Simulation summary

Compound; Symmetry; Theory; net magnetization [μ_B/atom]
YScB4C2; Immm; DFT-r2SCAN; 0.00
RuSbP; Pmn21; r2SCAN+rVV10; 0.00